DFT results

Q: What does ωB97M-V/SMD//B3LYP-D4 give for the aqueous cleavage of the Si-O bond of SiH3-OSiH3 (a cluster model of hydrogen silsesquioxane) by OH⁻ (3 further explicit waters, etchant at 1 mol/L, associative path) (remark: this method missed its lab check; in ωB97M-V/SMD it lies below a neighboring minimum, so is no barrier from that side)?
A: The ΔG‡(TS1) vs. separated reactants (Si–O formation + H transfer, 25 °C) is 32.0 kJ/mol.

Q: What does LC-ωPBE-D3(BJ)/SMD//B3LYP-D4 give for HF-assisted hydrolysis of the Si-F bond of SiH<sub>2</sub>(SiH<sub>3</sub>)-F (cluster model of halogen-etched Si) in water (3 further explicit waters, etchant at 1 mol/L, associative path) (remark: this method missed its lab check; no saddle was found, so a constrained structure stands in for it)?
A: The relative Gibbs energy of TS1 (Si-O formation, 25 °C, separated reactants taken as zero) is 37.3 kJ/mol.

Q: What does ωB97M-V/C-PCM//B3LYP-D4 give for Si-H bond oxidation by HO<sub>2</sub>⁻ in water (Si cluster model SiH(SiH<sub>3</sub>)<sub>2</sub>-H) (1 further explicit water, etchant at 1 mol/L, multistep oxidation) (remark: this method missed its lab check; in ωB97M-V/SMD it lies below a neighboring minimum, so is no barrier from that side; with so few waters the separated reactants lie too high, so the etchant seems too reactive)?
A: The relative Gibbs energy of TS1 (Si-O formation, 25 °C, separated reactants taken as zero) is 11.0 kJ/mol.

Q: What does PBE0-D3(BJ)/SMD//B3LYP-D4 give for the scission of the Si–Si bond in the Si native oxide model cluster SiH(OSiH<sub>3</sub>)<sub>2</sub>-SiH<sub>3</sub> by aqueous HF<sub>2</sub>⁻ (3 further explicit waters, etchant at 1 mol/L, associative path) (remark: this method missed its lab check; no saddle was found, so a constrained structure stands in for it)?
A: The ΔG‡(TS1) vs. separated reactants (Si–F formation + H transfer, 25 °C) is 55.0 kJ/mol and the ΔG(TS2, Si–Si cleavage) vs. separated reactants at 25 °C is 66.1 kJ/mol.

Q: What does PBE0-D3(BJ)/SMD//B3LYP-D4 give for the aqueous cleavage of the Si-O bond of Si(OH)3-OSi(OH)3 (a cluster model of SiO2) by water (helped by NH4⁺) (3 further explicit waters, etchant at 1 mol/L, associative path) (remark: this method missed its lab check; in ωB97M-V/SMD it lies below a neighboring minimum, so is no barrier from that side)?
A: The relative Gibbs energy of TS1 (Si-O formation, 25 °C, separated reactants taken as zero) is 57.6 kJ/mol and the relative Gibbs energy of TS2 (hydrogen transfer, 25 °C, separated reactants as zero) is 65.4 kJ/mol.

Task: estimate the DLPNO-CCSD(T)/CBS//B3LYP-D4 plus ωB97M-V/SMD solvation result for Si–F bond scission via acid hydrolysis with H<sub>3</sub>O⁺(aq) in the post-halogen-etch silicon model cluster SiH(SiH<sub>3</sub>)<sub>2</sub>–F (3 further explicit waters, etchant at 1 mol/L, associative path) (remark: this method missed its lab check; no saddle was found, so a constrained structure stands in for it; probably too high, as the hydronium must stay beside the bond).
Answer: relative Gibbs energy of TS1 (Si-O formation, 25 °C, separated reactants taken as zero) 76.4 kJ/mol

Q: What does r2SCAN-D4/SMD//B3LYP-D4 give for Ge–Ge oxidation by H<sub>2</sub>O<sub>2</sub>(aq) in the GeH(OH)<sub>2</sub>-GeH<sub>3</sub> cluster model of Ge (3 further explicit waters, etchant at 1 mol/L, multistep oxidation) (remark: this method missed its lab check; in ωB97M-V/SMD it lies below a neighboring minimum, so is no barrier from that side)?
A: The ΔG(separated reactants → TS1) for Ge-O formation with 2 H transfers at 25 °C is 61.7 kJ/mol.

Q: What does PBE0-D3(BJ)/SMD//B3LYP-D4 give for the reaction of the OH⁻ ion with Ge(SiH<sub>3</sub>)F<sub>2</sub>-H (a cluster model of SiGe) in water that breaks the Ge-H bond (3 further explicit waters, etchant at 1 mol/L, associative path) (remark: this method missed its lab check; no saddle was found, so a constrained structure stands in for it)?
A: The ΔG‡(TS1) vs. separated reactants (Ge–O formation + H transfer, 25 °C) is 34.8 kJ/mol and the ΔG of TS2 vs. separated reactants (Ge–H cleavage, 25 °C) is 79.3 kJ/mol.

Task: estimate the ωB97M-V/SMD//B3LYP-D4 result for water-induced Si–C bond rupture in a low-κ organosilicate modeled as a Si(OH)<sub>3</sub>-CH<sub>3</sub> cluster in aqueous solution (3 further explicit waters, in pure water, associative path) (remark: this method missed its lab check; in ωB97M-V/SMD it lies below a neighboring minimum, so is no barrier from that side).
Answer: ΔG(separated reactants → TS1) for Si-O formation with 2 H transfers at 25 °C 111.6 kJ/mol

Task: estimate the r2SCAN-D4/SMD//B3LYP-D4 result for the aqueous cleavage of the Si-O bond of SiF3-OSiH3 (a cluster model of SiO2) by F⁻ with NH4⁺ (3 further explicit waters, etchant at 1 mol/L, its parts already together, associative path) (remark: this method missed its lab check; no saddle was found, so a constrained structure stands in for it; in ωB97M-V/SMD it lies below a neighboring minimum, so is no barrier from that side).
Answer: relative Gibbs energy of TS1 (Si-F formation, 25 °C, separated reactants taken as zero) 20.8 kJ/mol

Task: estimate the ωB97M-V/C-PCM//B3LYP-D4 result for Si-O bond breaking by H<sub>2</sub>PO<sub>4</sub>⁻(aq) in SiO<sub>2</sub> modeled as a SiF<sub>3</sub>-OSiH<sub>3</sub> cluster (3 further explicit waters, etchant at 1 mol/L, associative path) (remark: this method missed its lab check; no saddle was found, so a constrained structure stands in for it).
Answer: relative Gibbs energy of TS1 (Si-O formation, 25 °C, separated reactants taken as zero) 27.3 kJ/mol

Task: estimate the ωB97M-V/SMD//B3LYP-D4 result for the aqueous cleavage of the Ge-Ge bond of Ge(GeH3)(SiH3)(OH)-GeH3 (a cluster model of SiGe) by F⁻ (3 further explicit waters, etchant at 1 mol/L, direct path with no adduct) (remark: this method missed its lab check; the vibrations don't confirm a saddle).
Answer: G<sub>rel</sub> of the first TS (Ge-F forming, Ge-Ge breaking) at 25 °C, referenced to the free reactants 120.5 kJ/mol

Task: estimate the ωB97M-V/C-PCM//B3LYP-D4 result for the aqueous cleavage of the Sn-O bond of Sn(OH)3-OZn(OH)(H2O)2 (a cluster model of an oxide of In, Ga, Zn or Sn, such as IGZO or ITO) by H3PO4 (3 further explicit waters, etchant at 1 mol/L, a path on which the metal first binds the new group) (remark: this method missed its lab check; no saddle was found, so a constrained structure stands in for it; includes the metal's uptake of water; the metal may hold too few waters; forms with a further bridge, which can be much lower, were left out).
Answer: relative Gibbs energy of TS1 (Sn-O formation, 25 °C, separated reactants taken as zero) -92.4 kJ/mol

Task: estimate the LC-ωPBE-D3(BJ)/SMD//B3LYP-D4 result for the aqueous cleavage of the Ge-Si bond of Ge(SiH3)(OH)2-SiH3 (a cluster model of SiGe) by water (helped by NH3) (3 further explicit waters, etchant at 1 mol/L, associative path) (remark: this method missed its lab check; in ωB97M-V/SMD it lies below a neighboring minimum, so is no barrier from that side).
Answer: ΔG‡(TS1) vs. separated reactants (Ge–O formation + H transfer, 25 °C) 48.6 kJ/mol

Q: What does LC-ωPBE-D3(BJ)/SMD//B3LYP-D4 give for Si-C bond breaking by acid hydrolysis (H<sub>3</sub>O⁺, aqueous) in the SiF<sub>3</sub>-CH<sub>3</sub> cluster model of a low-dielectric-constant organosilicate (2 further explicit waters, etchant at 1 mol/L, associative path) (remark: this method missed its lab check; in ωB97M-V/SMD it lies below a neighboring minimum, so is no barrier from that side; probably too high, as the hydronium must stay beside the bond)?
A: The relative Gibbs energy of TS1 (Si-O formation, 25 °C, separated reactants taken as zero) is 65.9 kJ/mol.

Q: What does PBE0-D3(BJ)/SMD//B3LYP-D4 give for the solution-phase oxidation by HO<sub>2</sub>⁻ of the Si–Ge linkage in Si(GeH<sub>3</sub>)<sub>2</sub>F–GeH<sub>3</sub> (a cluster mimicking SiGe, with water as solvent) (3 further explicit waters, etchant at 1 mol/L, multistep oxidation) (remark: this method missed its lab check; no saddle was found, so a constrained structure stands in for it)?
A: The relative Gibbs energy of TS1 (Si-O formation, 25 °C, separated reactants taken as zero) is 29.2 kJ/mol.

Q: What does r2SCAN-D4/SMD//B3LYP-D4 give for the aqueous cleavage of the Ga-O bond of Ga(OH)2(H2O)-OGa(OH)2(H2O) (a cluster model of Ga2O3) by HF2⁻ (3 further explicit waters, etchant at 1 mol/L, a path on which the metal first binds the new group) (remark: this method missed its lab check; in ωB97M-V/SMD it lies below a neighboring minimum, so is no barrier from that side; includes the metal's uptake of water; the metal may hold too few waters; forms with a further bridge, which can be much lower, were left out)?
A: The ΔG‡(TS1) vs. separated reactants (Ga–F formation + H transfer, 25 °C) is -5.6 kJ/mol, the Gibbs free energy of TS2 (Ga–F bond formation with H transfer) relative to the separated reactants at 25 °C is -24.4 kJ/mol and the ΔG‡ for Ga-O bond cleavage via TS3 measured from the separated reactants at 25 °C is -25.4 kJ/mol.

Task: estimate the r2SCAN-D4/SMD//B3LYP-D4 result for Si-O bond breaking (silylated oxide or low-k film cluster: Si(CH<sub>3</sub>)<sub>3</sub>-OSi(OH)<sub>3</sub>, etching species: HF<sub>2</sub>⁻, solvent: water) (3 further explicit waters, etchant at 1 mol/L, associative path) (remark: this method missed its lab check; in ωB97M-V/SMD it lies below a neighboring minimum, so is no barrier from that side).
Answer: ΔG(separated reactants → TS1) for Si-F formation with 2 H transfers at 25 °C 79.8 kJ/mol and ΔG(TS2, Si–O cleavage + H transfer) vs. separated reactants at 25 °C 70.8 kJ/mol

Task: estimate the ωB97M-V/SMD//B3LYP-D4 result for Ge-Ge scission by HF<sub>2</sub>⁻(aq) (Ge model cluster: GeH(GeH<sub>3</sub>)F-GeH<sub>3</sub>) (3 further explicit waters, etchant at 1 mol/L, associative path) (remark: this method missed its lab check; no saddle was found, so a constrained structure stands in for it).
Answer: relative Gibbs energy of TS1 (Ge-F formation, 25 °C, separated reactants taken as zero) 44.9 kJ/mol and ΔG(TS2, Ge–Ge cleavage) vs. separated reactants at 25 °C 132.0 kJ/mol

Task: estimate the ωB97M-V/C-PCM//B3LYP-D4 result for Ge-H hydrolysis of GeH(GeH<sub>3</sub>)F-H by H2O (Ge cluster model, aqueous) (3 further explicit waters, in pure water, associative path) (remark: this method missed its lab check; no saddle was found, so a constrained structure stands in for it).
Answer: relative Gibbs energy of TS1 (Ge-O formation, 25 °C, separated reactants taken as zero) 31.6 kJ/mol

Q: What does r2SCAN-D4/SMD//B3LYP-D4 give for water-induced Ge–Si bond scission in aqueous Ge(OH)<sub>3</sub>-SiH<sub>3</sub> (a molecular model of SiGe) (3 further explicit waters, in pure water, associative path) (remark: this method missed its lab check; in ωB97M-V/SMD it lies below a neighboring minimum, so is no barrier from that side)?
A: The ΔG(separated reactants → TS1) for Ge-O formation with 2 H transfers at 25 °C is 61.2 kJ/mol and the Gibbs free energy of TS3 (2 H transfers) relative to the separated reactants at 25 °C is 146.8 kJ/mol.

Q: What does PBE0-D3(BJ)/SMD//B3LYP-D4 give for the aqueous Si-Si cleavage reaction between H<sub>3</sub>PO<sub>4</sub> and the Si(SiH<sub>3</sub>)F<sub>2</sub>-SiH<sub>3</sub> cluster model of silicon (3 further explicit waters, etchant at 1 mol/L, associative path) (remark: this method missed its lab check; in ωB97M-V/SMD it lies below a neighboring minimum, so is no barrier from that side; the vibrations don't confirm a saddle)?
A: The relative Gibbs energy of TS1 (Si-O formation, 25 °C, separated reactants taken as zero) is 19.0 kJ/mol.

Task: estimate the LC-ωPBE-D3(BJ)/SMD//B3LYP-D4 result for the aqueous reaction of H<sub>3</sub>PO<sub>4</sub> with Si(NHSiH<sub>3</sub>)<sub>2</sub>(OH)–NHSiH<sub>3</sub> (a molecular model of silicon nitride) to cleave the Si–N linkage (3 further explicit waters, etchant at 1 mol/L, associative path) (remark: this method missed its lab check; the vibrations don't confirm a saddle).
Answer: relative Gibbs energy of TS1 (Si-O formation, 25 °C, separated reactants taken as zero) 42.0 kJ/mol

Task: estimate the ωB97M-V/SMD//B3LYP-D4 result for the Si–N scission of a water-solvated silicon nitride cluster (Si(NHSiH<sub>3</sub>)F<sub>2</sub>-NHSiH<sub>3</sub>) by HF in combination with the H<sub>3</sub>O⁺ cation (3 further explicit waters, etchant at 1 mol/L, its parts already together, associative path) (remark: this method missed its lab check; a structure keeps a stray imaginary mode).
Answer: ΔG‡(TS1) vs. separated reactants (Si–F formation + H transfer, 25 °C) 40.6 kJ/mol

Q: What does ωB97M-V/C-PCM//B3LYP-D4 give for water-induced Si–Ge bond scission in aqueous SiH<sub>2</sub>F-GeH<sub>3</sub> (a molecular model of SiGe) (3 further explicit waters, in pure water, associative path) (remark: this method missed its lab check; in ωB97M-V/SMD it lies below a neighboring minimum, so is no barrier from that side)?
A: The ΔG(separated reactants → TS1) for Si-O formation with 2 H transfers at 25 °C is 77.6 kJ/mol.

Q: What does PBE0-D3(BJ)/SMD//B3LYP-D4 give for the aqueous cleavage of the Si-O bond of SiF3-OPO(OH)2 (a cluster model of phosphosilicate glass) by F⁻ (3 further explicit waters, etchant at 1 mol/L, associative path) (remark: this method missed its lab check; no saddle was found, so a constrained structure stands in for it)?
A: The relative Gibbs energy of TS1 (Si-O formation, 25 °C, separated reactants taken as zero) is -27.8 kJ/mol.

Q: What does PBE0-D3(BJ)/SMD//B3LYP-D4 give for the aqueous cleavage of the Si-O bond of Si(OH)3-OGa(OH)2(H2O) (a cluster model of a silicate of Ga) by water (helped by H3PO4) (3 further explicit waters, etchant at 1 mol/L, associative path) (remark: this method missed its lab check; in ωB97M-V/SMD it lies below a neighboring minimum, so is no barrier from that side; includes the metal's uptake of water; the metal may hold too few waters; forms with a further bridge, which can be much lower, were left out)?
A: The relative Gibbs energy of TS1 (Si-O formation, 25 °C, separated reactants taken as zero) is 36.9 kJ/mol.

Q: What does ωB97M-V/SMD//B3LYP-D4 give for the splitting of SiHF<sub>2</sub>-H at the Si-H bond by F⁻ under aqueous conditions (3 further explicit waters, etchant at 1 mol/L, associative path) (remark: this method missed its lab check; no saddle was found, so a constrained structure stands in for it)?
A: The relative Gibbs energy of TS1 (Si-F formation, 25 °C, separated reactants taken as zero) is 29.7 kJ/mol.

Q: What does LC-ωPBE-D3(BJ)/SMD//B3LYP-D4 give for the aqueous oxidation of the Si-Si bond of SiH-Si under the dimer of a nine-atom cage cut from Si(100) and capped with H (a cluster model of silicon) by H2O2 (3 further explicit waters, etchant at 1 mol/L, multistep oxidation) (remark: this method missed its lab check; in ωB97M-V/SMD it lies below a neighboring minimum, so is no barrier from that side)?
A: The ΔG(separated reactants → TS1) for Si-O formation with 2 H transfers at 25 °C is 101.4 kJ/mol.

Task: estimate the ωB97M-V/C-PCM//B3LYP-D4 result for H<sub>3</sub>PO<sub>4</sub>-mediated Si–O bond hydrolysis in SiF<sub>3</sub>–OSi(OH)<sub>2</sub>F (SiO<sub>2</sub> cluster model) in water (3 further explicit waters, etchant at 1 mol/L, associative path) (remark: this method missed its lab check; no saddle was found, so a constrained structure stands in for it).
Answer: relative Gibbs energy of TS1 (Si-O formation, 25 °C, separated reactants taken as zero) 51.6 kJ/mol

Q: What does ωB97M-V/SMD//B3LYP-D4 give for the aqueous cleavage of the Si-O bond of Si(OSiH3)2(CH3)-OSiH3 (a cluster model of a low-k organosilicate) by H3PO4 (3 further explicit waters, etchant at 1 mol/L, associative path) (remark: this method missed its lab check; in ωB97M-V/SMD it lies below a neighboring minimum, so is no barrier from that side)?
A: The relative Gibbs energy of TS1 (Si-O formation, 25 °C, separated reactants taken as zero) is 79.5 kJ/mol.

Task: estimate the LC-ωPBE-D3(BJ)/SMD//B3LYP-D4 result for the aqueous oxidation of the Si-Si bond of SiH2(OH)-SiH2PH2 (a cluster model of phosphorus-doped silicon) by peracetic acid (3 further explicit waters, etchant at 1 mol/L, multistep oxidation) (remark: this method missed its lab check; in ωB97M-V/SMD it lies below a neighboring minimum, so is no barrier from that side).
Answer: ΔG(separated reactants → TS1) for Si-O formation with 2 H transfers at 25 °C 71.5 kJ/mol